Computed values

Formula	Space group	System	Functional	Remark	Result
Au1 In1 Zr1(311) slab	F$\bar{4}$3m	terminated by a half-occupied layer of Au over Zr, from the bulk band edges	DFT-r2SCAN	-	IP 3.87 eV
Sr2MgTeO6	C2/m	Dy on Sr's site, in the growth that favours it most	r2SCAN with HSE06 band edges	further charges may be stable	ΔH$_{f}$ (E$_{F}$ = E$_{VBM}$ + E$_{g}$/2) 0.44 eV
monoclinic hafnium oxide	-	complex formed by a missing Hf atom and a H interstitial	PBE0	the host may rearrange around v_Hf–H_i(0)	(0/-) charge transition level above the VBM 2.12 eV
gallium vanadate	C2/m	substitutional Co impurity at the Ga site	r2SCAN with HSE06 band edges	further charges may be stable	PL band width W(300 K) for electron capture by the +1 state 0.51 eV